Computed values

DFT (r2SCAN) gives Y3GaO6 in Cmc21, No. 36 a Fröhlich-model mass m* of valence-band holes of 3.3 m0 and an electron effective mass in the Fröhlich model of 0.49 m0.
DFT (r2SCAN) gives Mg3WN4 in Pmn21, No. 31 a Fröhlich-model mass m* of valence-band holes of 2.2 m0 and an electron effective mass in the Fröhlich model of 3.5 m0.